- 4H-SiC [P63mc], interstitial C next to interstitial O, net spin 0 μB at charge 0 and 1 μB at charge -1, in a metastable form at charge 0: HISS + one-dimensional multiphonon theory with HSE06 coupling (remark: such values missed their lab check badly, and real capture can be far faster) direct multiphonon electron capture cross-section at 300 K, charge state 0 1.4e-18 cm²
- MoC [P-6m2], (10-10) surface, WC-type structure, 17.7 Å slab, with a stepped cut in a cell of 5.64 × 5.82 Å, on one of the slab's two faces, for the C atom 1.46 Å below the outermost atom: r2SCAN meta-GGA QTAIM atomic charge -1.40 e, minimum C-Mo distance 2.163 angstrom